Simulation summary

Crystal  Space group  Theory  Lowest q = 0 optical phonon frequency ν$_{opt}$ (minus sign if imaginary) [cm⁻¹]
barium digermanide  #164  HSE12s  101.4